When MnAu in Pm-3m (on the lattice of MnPd) is calculated with PW91, the electronic density of states near the Fermi level (within about 0.4 eV) is 0.558 states/eV per atom and the largest local spin magnetic moment μ_spin is 3.491 μB. As measured, unstrained MnAu (phase not stated) has an ordered moment of 4.6 μB (for Mn, neutron diffraction).
We ran LDA on In2SeS in P21/m, #11 and found that its calculated electronic band gap is 0.5 eV.
We ran GGA-PBE on HfWN2 in P-6m2, #187 (-2.4% uniaxial strain along [0001], other dimensions held) and found that its electronic density of states near the Fermi level (within about 0.2 eV) is 0.367 states/eV per atom, its strain energy per atom is 9.089 meV per atom and its stress along the uniaxial loading direction (positive for tension) is -10.80 GPa.
We ran GGA-PBE on Ag in Fm-3m and found that its incompressibility is 91 GPa. In experiments on it, the bulk modulus is 103 GPa (fcc, polycrystal).